Computed values

- Sr$_{2}$Pt$_{3}$AuSn$_{4}$ (space group P$\bar{4}$m2): PET-OMat-S (machine-learned potential) lowest Γ-point phonon frequency excluding acoustic modes (imaginary reported as negative) -34.94 1/cm
- Y$_{2}$BiTe (space group P4/mmm): TM D(E) averaged from about 0.4 eV below to about 0.4 eV above E$_{F}$ 0.408 states/eV per atom